DFT results

BCaPt$_3$ (P-6m2); r2SCAN; a-axis lattice constant 5.455 angstrom; c 3.004 angstrom; ρ 13.64 g/cm³; average nearest-neighbor distance ⟨d$_{NN}$⟩ 2.357 angstrom
Y3AuAl3Ge2 (P-62m); r2SCAN; electron-phonon resistivity at 300 K 79.5 micro-ohm cm
Ag$_2$GeMgO$_4$ (I-4); M06-SX; theoretical band gap E$_g$ 2.30 eV
Pb$_3$S$_2$Se$_4$Sn$_3$ (C2), -0.5% biaxial strain in the (010) plane; TPSSh (remark: doubtful: the run may have ended in a false, metastable or unconverged electronic or spin state); theoretical band gap E$_g$ 0.19 eV
Cu$_5$NiPt$_2$ (I4/mmm), -1% biaxial strain in the (100) plane; AM05 (remark: doubtful: the average over energy may be far from the value at the Fermi level itself, and can even change the other way); average DOS within approximately ±0.2 eV of the Fermi level 0.770 states/eV per atom
AsBi$_3$Te$_6$ (R3m); rev-vdW-DF2 (remark: doubtful: the gap is so narrow that the bands may be inverted); conduction-band effective mass 0.11 m₀
Cl$_2$INa (P6$_3$/mmc); PET-OMat-S (machine-learned potential); E$_f$ -1.17 eV per atom
CoNiTa$_4$ (I422); LDA; average DOS within approximately ±0.2 eV of the Fermi level 0.930 states/eV per atom
Sc2CuSi2 (P4/mbm); PBEsol; E$_f$ -0.74 eV per atom
Ag$_2$IrLa$_4$Ru (Pm); AM05 (remark: doubtful: it includes the strain energy of another functional's geometry); E$_f$ -0.34 eV per atom
AlCCl$_4$CuO (P-1), +1% uniaxial strain along [100]; rVV10; theoretical band gap E$_g$ 3.53 eV
Al$_2$O$_4$Sr (Pnma); MACE-MPA-0 (machine-learned potential); E$_f$ -3.02 eV per atom; vs expt.: Al2O4Sr (P21): formation enthalpy -2340.5 kJ/mol (298 K)
CIrPdY$_2$ (P4/mmm); MS0; E$_f$ -0.66 eV per atom
B$_2$CrV (Amm2), at 10 GPa; PBEsol; lowest optical-branch frequency at the BZ center (negative for an imaginary mode) 290.1 cm-1
Mo$_4$Nb$_3$Ti (P4/mmm); r2SCAN (remark: without LO-TO splitting); highest-frequency Γ mode without LO–TO splitting 277 cm-1
Al$_2$Te$_4$Zn (I-4); HSE06; theoretical direct band gap 2.517 eV
GeLi$_2$MgSe$_4$ (I-4); AFQMC; E$_{coh}$ per atom 3.497 eV per atom
CdMg$_4$O$_5$ (I-4m2); PBEsol; static ε$_r$ 7.0
C$_2$MoNb$_2$Ta (P3m1); PBEsol+DMFT; theoretical band gap E$_g$ 0.00 eV
AsGaIn$_5$P$_5$ (P3m1), +2% biaxial strain in the (11-20) plane; r2SCAN; lowest optical-branch frequency at the BZ center (negative for an imaginary mode) 33.96 cm-1
AlAs$_2$B$_4$P$_3$ (R3m), at 3 GPa; HSE06; theoretical direct band gap 2.428 eV
CdHgMgSe$_4$Zn (I-4); rev-vdW-DF2; conduction-band effective mass 0.06 m₀
In7Sn3 (C2/m); PBEsol (remark: without LO-TO splitting); highest-frequency Γ mode without LO–TO splitting 113 cm-1
AgTi$_4$ (I4/mmm), +3% shear strain between [100] and [001]; HSE06; theoretical band gap E$_g$ 0.00 eV